DFT results

[r2SCAN with HSE06's shift] amorphous silicon boron oxide (Si0.59B0.41O1.795) (remark: a learned potential made the glass): theoretical Tauc gap = 8.29 eV, refractive index at 633 nm = 1.471